First-principles data

DFT-HSE06 gives a Si dangling bond (backed by three C) near the interface of nitrided SiO2 on the polar faces of 4H-SiC (0.7 Å into the 4H-SiC from interface 1, the Si face, (0001), of 4H-SiC against nitrided SiO2, total charge 0, reaction: Si• + HF → Si-F + H) (remark: one path at one site in one model; the products have a lower arrangement; not checked against measurements) a FS energy referenced to the separated reactants, neutral dangling bond and gas-phase HF of 0.14 eV.
RPBE gives a dangling bond of Ge3≡Ge• type near the Ge(001)/GeO₂ interface (1.5 Å into the Ge from interface 2, total charge 0, reaction: Ge• + HF → Ge-F + H) (remark: one path at one site in one model; the released atom ends up bonded, not free; not checked against measurements) a FS energy referenced to the separated reactants, neutral dangling bond and gas-phase HF of 1.30 eV and a ΔE of reaction, isolated reactants to isolated products of 2.22 eV.
r²SCAN+rVV10 gives a near-interface Ga dangling bond with three N back-bonds at SiO₂ on both polar faces of GaN (0.7 Å into the GaN from interface 1, the Ga face, (0001), of GaN against SiO2, total charge 0, reaction: among the atoms of Ga• + HF, a step that breaks Ga-O, Ga-F, Ga-O and O-H and forms Ga-F and H-H) (remark: one path at one site in one model; may include a change elsewhere in the stack; not checked against measurements) a FS energy referenced to the separated reactants, neutral dangling bond and gas-phase HF of -1.02 eV and a ΔE of reaction, isolated reactants to isolated products of 0.43 eV.
LC-ωPBE predicts that a near-interface Ga dangling bond with three N back-bonds at SiO₂ on both polar faces of Al₀.₂₅Ga₀.₇₅N (0.6 Å into the Al0.25Ga0.75N from interface 1, the metal face, (0001), of Al0.25Ga0.75N against SiO2, total charge 0, reaction: among the atoms of Ga• + HF, a step that breaks O-H and forms O-H) (remark: one path at one site in one model; not checked against measurements) has a FS energy referenced to the separated reactants, neutral dangling bond and gas-phase HF of -0.60 eV and a ΔE of reaction, isolated reactants to isolated products of 0.42 eV.
r²SCAN+rVV10 gives a dangling bond on a Ga atom back-bonded to two As and one O, near the interface between Al₂O₃ and In₀.₅Ga₀.₅As(001) terminated by cations (0.5 Å into the In0.5Ga0.5As from interface 2, the lower cation-terminated (001) face of In0.5Ga0.5As against Al2O3, total charge 0, reaction: among the atoms of Ga• + HF, a step that breaks In-As, In-F, Al-O and O-H and forms Ga-F, In-H and Al-F) (remark: one path at one site in one model; the products have a lower arrangement; not checked against measurements) a FS energy referenced to the separated reactants, neutral dangling bond and gas-phase HF of -0.36 eV.
DFT-HSE06 gives an unsaturated Si bond with three Si back-bonds near the SiO₂/Si₀.₇₅Ge₀.₂₅(001) interface, Si₀.₇₅Ge₀.₂₅ being strained to Si (0.8 Å into the Si0.75Ge0.25 from interface 2, total charge 0, reaction: Si• + HF → Si-F + H) (remark: one path at one site in one model; the released atom ends up bonded, not free; the products have a lower arrangement; not checked against measurements) a FS energy referenced to the separated reactants, neutral dangling bond and gas-phase HF of -0.23 eV.